## aqueous-phase scission of the germanium–silicon bond in GeH3-SiH3 (a molecular model for SiGe) by the NH2O⁻ ion, 3 extra explicit H2O, [etchant] = 1 M, direct route, no adduct
r2SCAN-D4/SMD//B3LYP-D4 results
remark: this method missed its lab check; the change with temperature is unreliable; ωB97M-V's barriers for Ge and SiGe are far above those from measured etch rates
log10 of the Eyring rate per bond in s⁻¹ (80 °C, 1 mol/L of etchant): -5.6

## aqueous cleavage of the Si-O bond of SiF-O at a corner of the cube Si8O12, whose other corners bear H (a cluster model of SiO2) by water (helped by H3PO4), 3 extra explicit H2O, [etchant] = 1 M, associative pathway
ωB97M-V/C-PCM//B3LYP-D4 results
remark: this method missed its lab check; the change with temperature is unreliable
log10 of the Eyring rate per bond in s⁻¹ (80 °C, 1 mol/L of etchant): -1.8
log10 of the Eyring rate per bond in s⁻¹ (160 °C, 1 mol/L of etchant): -1.2

## OH⁻-mediated scission of the Si-O bond in SiH3-OH, in water, 3 extra explicit H2O, [etchant] = 1 M, associative pathway
ωB97M-V/C-PCM//B3LYP-D4 results
remark: this method missed its lab check; the change with temperature is unreliable
log10 of the Eyring rate per bond in s⁻¹ (80 °C, 1 mol/L of etchant): 5.1

## Si–Si bond scission in SiHF2-SiH3 (Si cluster model) by aqueous F⁻ in the presence of NH4⁺, reactants plus 3 explicit H2O, preformed etchant complex conc. 1 M, associative mechanism
DLPNO-CCSD(T)/CBS//B3LYP-D4 plus ωB97M-V/SMD solvation results
remark: this method missed its lab check; the change with temperature is unreliable
log10 of the Eyring rate per bond in s⁻¹ (80 °C, 1 mol/L of preassociated etchant): 1.4

## hydrolytic Si–Cl bond cleavage by aqueous acid (H3O⁺) in the Si(SiH3)3–Cl cluster model of halogen-etched Si, 2 extra explicit H2O, [etchant] = 1 M, associative pathway
ωB97M-V/C-PCM//B3LYP-D4 results
remark: this method missed its lab check; the change with temperature is unreliable; rough, as its top isn't a saddle; probably too high, as the hydronium must stay beside the bond
log10 of the Eyring rate per bond in s⁻¹ (80 °C, 1 mol/L of etchant): -2.6
log10 of the Eyring rate per bond in s⁻¹ (160 °C, 1 mol/L of etchant): -1.3

## water attack on cluster-modeled SiGe (Si(GeH3)(OH)2-GeH3) with Si-Ge bond rupture in aqueous solution, no additional explicit H2O molecules, 1 mol/L etchant, direct route without an adduct
DLPNO-CCSD(T)/CBS//B3LYP-D4 plus ωB97M-V/SMD solvation results
remark: this method missed its lab check; the change with temperature is unreliable; ωB97M-V's barriers for Ge and SiGe are far above those from measured etch rates
log10 of the Eyring rate per bond in s⁻¹ (80 °C, in pure water): -7.7
log10 of the Eyring rate per bond in s⁻¹ (160 °C, in pure water): -4.7

## the aqueous cleavage of the Ge-H bond of GeH2(SiH3)-H (a cluster model of SiGe) by acid hydrolysis with H3O⁺, 3 further explicit waters, etchant at 1 mol/L, direct path with no adduct
LC-ωPBE-D3(BJ)/SMD//B3LYP-D4 results
remark: this method missed its lab check; the change with temperature is unreliable; ωB97M-V's barriers for Ge and SiGe are far above those from measured etch rates
log10 of the Eyring rate per bond in s⁻¹ (80 °C, 1 mol/L of etchant): -11.3
log10 of the Eyring rate per bond in s⁻¹ (160 °C, 1 mol/L of etchant): -8.4

## aqueous cleavage of the Si-O bond of SiF3-OAl(OH)3⁻ (a cluster model of a silicate of Al) by HF with H3O⁺, reactants plus 3 explicit H2O, preformed etchant complex conc. 1 M, associative mechanism
r2SCAN-D4/SMD//B3LYP-D4 results
remark: this method missed its lab check; the change with temperature is unreliable; the metal has fewer neighbors than in many solids, so may react far more easily than its film; the metal may hold too few waters; forms with a further bridge, which can be much lower, were left out
log10 of the Eyring rate per bond in s⁻¹ (80 °C, 1 mol/L of preassociated etchant): 6.8

## Ge(OH)3-OSiH3 + H3O⁺ acid hydrolysis reaction (aqueous, Ge-O cleavage, SiGe oxide cluster model), 4 extra explicit H2O, [etchant] = 1 M, associative pathway
ωB97M-V/C-PCM//B3LYP-D4 results
remark: this method missed its lab check; the change with temperature is unreliable; probably too high, as the hydronium must stay beside the bond
log10 of the Eyring rate per bond in s⁻¹ (80 °C, 1 mol/L of etchant): 2.5
log10 of the Eyring rate per bond in s⁻¹ (160 °C, 1 mol/L of etchant): 2.4

## Si-H bond cleavage in SiH(SiH3)2-H (Si cluster model) by aqueous HF, etchant 1 mol dm⁻³, 1 additional explicit solvent water, direct route with no adduct
DLPNO-CCSD(T)/CBS//B3LYP-D4 plus ωB97M-V/SMD solvation results
remark: this method missed its lab check; the change with temperature is unreliable
log10 of the Eyring rate per bond in s⁻¹ (80 °C, 1 mol/L of etchant): -12.0

## water attack on cluster-modeled In2O3 (In(OH)F(H2O)-OIn(OH)2(H2O)) with In-O bond rupture in aqueous solution, hydrolysis pathway, in pure water, 3 extra water molecules treated explicitly
LC-ωPBE-D3(BJ)/SMD//B3LYP-D4 results
remark: this method missed its lab check; the change with temperature is unreliable; the metal has fewer neighbors than in many solids, so may react far more easily than its film; the metal may hold too few waters; ωB97M-V's barriers on metals are below measured ones; forms with a further bridge, which can be much lower, were left out
log10 of the Eyring rate per bond in s⁻¹ (80 °C, in pure water): 7.7
log10 of the Eyring rate per bond in s⁻¹ (160 °C, in pure water): 8.5

## breaking of the Si-O bond by H2O attack on Si(CH3)(OH)2-OH (a molecular model of low-k organosilicate) in aqueous media, +3 explicit H2O, pure H2O, associative
DLPNO-CCSD(T)/CBS//B3LYP-D4 plus ωB97M-V/SMD solvation results
remark: this method missed its lab check; the change with temperature is unreliable
log10 of the Eyring rate per bond in s⁻¹ (80 °C, in pure water): -6.8
log10 of the Eyring rate per bond in s⁻¹ (160 °C, in pure water): -5.0